DFT results

Formula; Space group; Functional; Field gradient Vzz (Sr) [×10²¹ V/m²]; Field gradient's asymmetry (Sr); Quadrupole coupling size (Sr) [MHz]; Highest NQR line (Sr) [MHz]; Field gradient Vzz (Cu) [×10²¹ V/m²]; Field gradient's asymmetry (Cu)
Zn4CuSr2Si3; P-4m2, no. 115; r2SCAN; -2.70; 0.83; 19.9; 3.13; -0.96; 0.00